We ran r²SCAN on Au2 Bi1 Sn1 in R-3m and found that its Bader volume averaged over Au sites is 25.6 Å^3, its Bader volume averaged over Sn sites is 20.3 Å^3 and its Bader volume averaged over Bi sites is 25.2 Å^3.
When Ba1 O12 Rh2 Se4 in P2/c is calculated with r²SCAN, the Bader volume averaged over Ba sites is 24.5 Å^3, the Bader volume averaged over Rh sites is 12.0 Å^3, the Bader volume averaged over Se sites is 15.5 Å^3 and the Bader volume averaged over O sites is 13.7 Å^3.
When F6 N1 O2 Ru1 in Cmmm is calculated with r2SCAN+rVV10, the Bader volume averaged over Ru sites is 9.2 Å^3, the Bader volume averaged over N sites is 6.2 Å^3, the Bader volume averaged over O sites is 12.4 Å^3 and the Bader volume averaged over F sites is 14.0 Å^3.
When Ag4 Au1 Pd3 in Immm is calculated with r²SCAN, the Bader volume averaged over Pd sites is 16.5 Å^3, the Bader volume averaged over Ag sites is 15.8 Å^3 and the Bader volume averaged over Au sites is 18.6 Å^3.
When monoclinic LaTaO4 is calculated with r²SCAN, the Bader volume averaged over La sites is 18.2 Å^3, the Bader volume averaged over Ta sites is 9.1 Å^3 and the Bader volume averaged over O sites is 13.7 Å^3.
We ran r2SCAN+U on Ba2NiReO6 in Fm-3m and found that its Bader volume averaged over Ba sites is 20.7 Å^3, its Bader volume averaged over Ni sites is 8.8 Å^3, its Bader volume averaged over Re sites is 9.2 Å^3 and its Bader volume averaged over O sites is 11.9 Å^3.
When C10H16Ga2 in P21/c is calculated with r2SCAN+rVV10, the Bader volume averaged over Ga sites is 13.6 Å^3, the Bader volume averaged over C sites is 12.2 Å^3 and the Bader volume averaged over H sites is 6.5 Å^3.
We ran r2SCAN+rVV10 on K3Y3PuS8 in R-3m and found that its Bader volume averaged over K sites is 21.4 Å^3, its Bader volume averaged over Y sites is 14.5 Å^3, its Bader volume averaged over Pu sites is 18.7 Å^3 and its Bader volume averaged over S sites is 34.1 Å^3.
When O8 P2 Sr1 Zr1 in C2/m is calculated with r²SCAN, the Bader volume averaged over Sr sites is 18.1 Å^3, the Bader volume averaged over Zr sites is 10.0 Å^3, the Bader volume averaged over P sites is 2.8 Å^3 and the Bader volume averaged over O sites is 16.5 Å^3.
We ran r²SCAN on Al2 K1 Rb1 Sn2 in P4mm and found that its Bader volume averaged over Rb sites is 31.8 Å^3, its Bader volume averaged over K sites is 24.7 Å^3, its Bader volume averaged over Al sites is 17.6 Å^3 and its Bader volume averaged over Sn sites is 48.3 Å^3.
When Co1 O4 Re1 in Cmmm is calculated with r2SCAN+U, the Bader volume averaged over Co sites is 8.7 Å^3, the Bader volume averaged over Re sites is 9.7 Å^3 and the Bader volume averaged over O sites is 11.6 Å^3.
When CsRaPSe4 in P21/m is calculated with r2SCAN+rVV10, the Bader volume averaged over Cs sites is 39.6 Å^3, the Bader volume averaged over Ra sites is 31.2 Å^3, the Bader volume averaged over P sites is 14.6 Å^3 and the Bader volume averaged over Se sites is 37.7 Å^3.
We ran r²SCAN on As7 Ni12 Sc2 in P-6 and found that its Bader volume averaged over Sc sites is 11.1 Å^3, its Bader volume averaged over Ni sites is 11.4 Å^3 and its Bader volume averaged over As sites is 16.5 Å^3.
We ran r²SCAN on Al1 Pd5 Sc4 in P4/mmm and found that its Bader volume averaged over Sc sites is 10.7 Å^3, its Bader volume averaged over Pd sites is 24.0 Å^3 and its Bader volume averaged over Al sites is 8.7 Å^3.
We ran r2SCAN+rVV10 on Ag2 Bi5 Ca5 in C2/m and found that its Bader volume averaged over Ca sites is 15.8 Å^3, its Bader volume averaged over Ag sites is 25.0 Å^3 and its Bader volume averaged over Bi sites is 44.2 Å^3.
When Ni9 Pt1 V2 in P4/mmm is calculated with r²SCAN, the Bader volume averaged over V sites is 9.0 Å^3, the Bader volume averaged over Ni sites is 11.0 Å^3 and the Bader volume averaged over Pt sites is 16.6 Å^3.
When As1 Rh2 Sb1 Ti2 in Pm is calculated with r²SCAN, the Bader volume averaged over Ti sites is 10.7 Å^3, the Bader volume averaged over Rh sites is 20.4 Å^3, the Bader volume averaged over Sb sites is 23.8 Å^3 and the Bader volume averaged over As sites is 21.0 Å^3.
When In1 O4 Sb1 in P21/c is calculated with r²SCAN, the Bader volume averaged over In sites is 11.6 Å^3, the Bader volume averaged over Sb sites is 8.9 Å^3 and the Bader volume averaged over O sites is 12.8 Å^3.
When trirutile MgSb2O6 is calculated with r²SCAN, the Bader volume averaged over Mg sites is 4.5 Å^3, the Bader volume averaged over Sb sites is 8.9 Å^3 and the Bader volume averaged over O sites is 13.1 Å^3.
We ran r2SCAN+rVV10 on As2 Ca1 N1 Sr3 in Immm and found that its Bader volume averaged over Sr sites is 20.1 Å^3, its Bader volume averaged over Ca sites is 13.7 Å^3, its Bader volume averaged over As sites is 46.2 Å^3 and its Bader volume averaged over N sites is 17.9 Å^3.
When Ga1 In2 Sn1 in Fm-3m is calculated with r²SCAN, the Bader volume averaged over In sites is 24.8 Å^3, the Bader volume averaged over Ga sites is 22.7 Å^3 and the Bader volume averaged over Sn sites is 27.8 Å^3.
When Cu3 Pt4 Si1 in I4/mmm is calculated with r²SCAN, the Bader volume averaged over Pt sites is 17.1 Å^3, the Bader volume averaged over Cu sites is 10.0 Å^3 and the Bader volume averaged over Si sites is 9.0 Å^3.
We ran r²SCAN on WFeP in Pnma and found that its Bader volume averaged over W sites is 13.2 Å^3, its Bader volume averaged over Fe sites is 9.6 Å^3 and its Bader volume averaged over P sites is 12.9 Å^3.
We ran r²SCAN on type-VIII clathrate Si and found that its Bader volume averaged over Si sites is 21.6 Å^3.